Computed values

La2FePdO6 (C2/m, monoclinic) / r2SCAN+U / opposite-spin valence band edge below the VBM: 0.87 eV / CBM offset between the two spin channels: 0.48 eV